| Compound | Symmetry | Functional | Computed Eg [eV] |
|---|---|---|---|
| trigonal Ba3ZrSnPbO9 | #156 | r²SCAN | 2.23 |
| Na2SnGeCl6 | R3 | HSE | 4.78 |